Calculated properties

CoIrSrSi₂ in I4̄m2, tetragonal, rhodium on the cobalt site, 1 in every 5 substituted / r2SCAN+rVV10 / mean density of states in a window of roughly ±0.4 eV centred on EF: 0.341 states/eV per atom
W₂Ta₂Se₇Te in Pm, monoclinic, iron on the tantalum site (next to 5 Se and 1 Te), 1 in every 4 substituted / BEEF-vdW / mean density of states in a window of roughly ±0.4 eV centred on EF: 0.352 states/eV per atom / spin polarization near the Fermi level: 19.88 % / largest on-site spin moment: 1.606 μ_B
CdMg₂S₂Se in Cmc2₁, orthorhombic, (0 1 0) surface, 7.1 Å thin film / HSE06 / calculated Eg (direct): 3.500 eV
BaCuSi in P4/nmm, (100) surface, 6.2 Å film / r2SCAN+SOC / mean density of states in a window of roughly ±0.2 eV centred on EF: 0.571 states/eV per atom
PdLa₂As in Cmcm, orthorhombic / MACE-MPA-0 (machine-learned potential) / atomic volume: 28 Å^3/atom
Pb₇S₅Se₂ in P1̄, triclinic, gold on the lead site (site 1 of 4), 1 in every 14 substituted / r2SCAN / cell parameter a: 4.219 Å / unit-cell parameter b: 9.568 Å / c-axis lattice parameter: 10.43 Å / avg. dopant–NN distance (6 neighbors): 2.978 Å / change in cell volume per atom: -1.384 %
Cu₃Sr₂S₂O₃ in Imm2, orthorhombic / r2SCAN / atomic volume: 16 Å^3/atom
UCuPO in P4/nmm, (100) surface, 7.4 Å film / HSE06 (remark: doubtful: it includes the strain energy of another functional's geometry) / E_surf: 1.4 J/m^2
Ni3Sn-type InTi₃, bismuth on the titanium site, 1 in every 18 substituted / HISS (remark: doubtful: the average over energy may be far from the value at the Fermi level itself, and can even change the other way) / mean density of states in a window of roughly ±0.4 eV centred on EF: 0.641 states/eV per atom
Ni₃Si in I4/mmm, tetragonal, neutral nickel monovacancy (site 1 of 3), supercell size: 32 atoms / HSE06 / mean density of states in a window of roughly ±0.4 eV centred on EF: 0.524 states/eV per atom
Pt₈Sr₂Sb₅P₇ in P1, triclinic / PET-OMat-S (machine-learned potential) / Hill-averaged shear modulus GH: 48.43 GPa / Young's modulus E in the Hill approximation: 127.2 GPa / highest phonon frequency at q = 0 for the cell used in the calculation: 365.8 cm^-1 / mixing enthalpy with respect to C2/c SrPt₄Sb₆ and C2/c SrPt₄P₆: 63.30 meV/atom / isotropic Poisson ratio (VRH): 0.313 / polycrystalline P-wave velocity: 4.353 km s⁻¹
Y₄CN in Imma, orthorhombic / PBEsol / lowest Γ-point phonon frequency excluding acoustic modes (imaginary reported as negative): 110.9 cm^-1
Zr5GaSn3 in P63/mcm, Ti substituting for Zr (8-fold site), 1 in 20 / PBEsol / substitution energy E_sub: 0.4 eV
Sn₂Rh in I4/mcm, tetragonal, (1 0 1) surface, 6.4 Å thin film / LDA / work function φ: 4.3 eV
t-VLaO₄, cerium on the vanadium site, 1 in every 6 substituted / mBEEF (remark: doubtful) / total magnetic moment per cell: 0.994 μ_B
Hf4ZrCu in P4/mmm / r2SCAN / mean density of states in a window of roughly ±0.2 eV centred on EF: 0.982 states/eV per atom
SnS₂ in I4₁/amd, tetragonal / HSE06 / calculated largest Eg near the Fermi energy: 2.075 eV / calculated E_gap (HOMO-LUMO): 2.075 eV; vs experiment: SnS2 (P-3m1): band gap 2.1 eV (n-type)
Li₂KSb, (010)-oriented film, around 14 Å in thickness, indices relative to the ordered structure's axes / HSE06 / E_vac − E_VBM: 3.3 eV
La2Rh4GaAs3 in C222, Pd substituting for Rh (site 2 of 3), 1 in 12 / r2SCAN / cell parameter a: 6.121 Å / unit-cell parameter b: 6.008 Å / c-axis lattice parameter: 10.12 Å / avg. dopant–NN distance (4 neighbors): 2.561 Å / change in cell volume per atom: 0.682 %
AlIn₅As₆ in P1̄, triclinic, neutral indium monovacancy (site 1 of 3), supercell size: 36 atoms / PBEsol / mean density of states in a window of roughly ±0.4 eV centred on EF: 0.421 states/eV per atom
GaMn₄Hf₅ in P4/mmm, tetragonal, (1 1 0) surface, 4.5 Å thin film / PBEsol / work function φ: 4.2 eV
GaAu₂Te₃ in Cc, monoclinic, (0 1 0) surface, 19.7 Å thin film / r2SCAN+SOC / calculated bandgap: 0.0 eV
Zn₆NbZr in P4/mmm, tetragonal, neutral zinc monovacancy (next to 4 Nb and 8 Zn), 32-atom simulation cell, with respect to the elemental phases / vdW-DF (remark: doubtful: it includes the strain energy of another functional's geometry) / E_form: 2.1 eV
AlB2-type MgB2 in P6/mmm, (10-11) surface, 6.3 Å film / SevenNet-l3i5 (machine-learned potential) / E_surf: 1.6 J/m^2
MnAl in Pm-3m, Hg substituting for Al, 1 in 16 / HSE12s / mean density of states in a window of roughly ±0.4 eV centred on EF: 0.299 states/eV per atom / spin polarization near the Fermi level: -47.33 % / total magnetic moment per cell: 57.06 μ_B / largest on-site spin moment: 3.818 μ_B
PdBaS₂ in Cmcm, orthorhombic, (1 1 0) surface, 5.7 Å thin film / HSE06 / E_vac − E_VBM: 4.2 eV
Mn₂CrSi in Fm3̄m, cubic, cadmium on the manganese site, 1 in every 16 substituted / SevenNet-0 (machine-learned potential) / substitution energy E_sub: 3.6 eV
Bi₂Ca₃Sb in P6₃/mcm, hexagonal, titanium on the calcium site, x_Ti = 16.7% / SOGGA (remark: doubtful) / total magnetic moment per cell: 0.409 μ_B / largest on-site spin moment: 0.271 μ_B
ordered Ta₃W₀.₅Mo₀.₅ in I4/mmm, tetragonal / HSE06 / mean density of states in a window of roughly ±0.4 eV centred on EF: 0.895 states/eV per atom
PbK₂SeTe in P2₁/m, monoclinic, neutral lead monovacancy, supercell size: 40 atoms / Hartree-Fock (remark: doubtful: a hybrid seldom loses a moment, so this one has probably kept a false state from its start) / total magnetic moment per cell: 0.000 μ_B / largest on-site spin moment: 0.507 μ_B
Ga₃Sr₂ in Cmcm, orthorhombic, neutral gallium monovacancy (site 2 of 3), Sr-rich limit, 50-atom supercell / r2SCAN / E_form: 0.8 eV
Zn₃Pt in Pm3̄m, cubic, copper on the platinum site, 1 in every 8 substituted / HISS / mean density of states in a window of roughly ±0.4 eV centred on EF: 0.235 states/eV per atom